Computed values

RaSrCaFeS6 (F-43m) was studied in DFT (PBEsol) (remark: without LO-TO splitting), where its top zone-centre optical mode equals 393 cm⁻¹.

SrScPt2Ga2 (P-3m1) was studied in vdW-DF2 (remark: without LO-TO splitting), where its top zone-centre optical mode equals 191 cm⁻¹.

K2MnF5 (P4/mmm) was studied in PET-OMat-S (machine-learned potential) (remark: not the ground state; without LO-TO splitting), where its top zone-centre optical mode equals 549 cm⁻¹.

Within MACE-MPA-0 (machine-learned potential), InAl3AsSb3 (Amm2) (remark: without LO-TO splitting) is found to have a top zone-centre optical mode of 307 cm⁻¹.

Within PBEsol+D3, AsSeBr (P6_3mc) (remark: without LO-TO splitting) is found to have a top zone-centre optical mode of 272 cm⁻¹.

Ag2CoAu9 (C2/m) was studied in MACE-MPA-0 (machine-learned potential) (remark: without LO-TO splitting), where its top zone-centre optical mode equals 143 cm⁻¹.

Within PET-OMat-S+D3(BJ) (machine-learned potential), In4Al2NAs5 (P3m1) (remark: without LO-TO splitting) is found to have a top zone-centre optical mode of 684 cm⁻¹.

CoPd5Si3 (I-4m2) was studied in DFT (PBEsol) (remark: without LO-TO splitting), where its top zone-centre optical mode equals 385 cm⁻¹.